Simulation summary

rev-vdW-DF2//r2SCAN+rVV10 predicts that MoCl5 adsorbed on amorphous Si3N4 with 4.3 NH2 and 4.3 NH per nm² (1.16 nm² cell) (remark: not checked against measurements; includes a surface proton's move; one patch of a glass that a learned potential made; the slab has a lower form) has a molecular E_ads, negative for exothermic adsorption of -2.27 eV.
rev-vdW-DF2//r2SCAN+rVV10 gives tetrakis(dimethylamido)hafnium adsorbed on methylated amorphous SiO2 (a model of SiOCH), with 2.8 Si-CH3 and 1.4 OH per nm² (1.45 nm² cell) (remark: not checked against measurements; one patch of a glass that a learned potential made; the slab may have a lower form) a molecular E_ads, negative for exothermic adsorption of -1.01 eV.
r2SCAN+rVV10 predicts that dichlorobis(cyclopentadienyl)hafnium adsorbed on a full inhibitor layer of acetic acid (bound by AcOH → C2H3O2* + ½ H2; 7.4 per nm²), less one molecule per cell, on bare tungsten(110) (1.48 nm² of surface per supercell) (remark: not checked against measurements) has a molecular E_ads, negative for exothermic adsorption of -0.44 eV.
rev-vdW-DF2//r2SCAN+rVV10 gives bis(diethylamino)silane adsorbed on a full inhibitor layer of aniline (bound by aniline → C6H6N* + ½ H2; 1.9 per nm²) on bare ruthenium(0001) (1.57 nm² of surface per supercell) (remark: not checked against measurements) a molecular E_ads, negative for exothermic adsorption of -1.91 eV.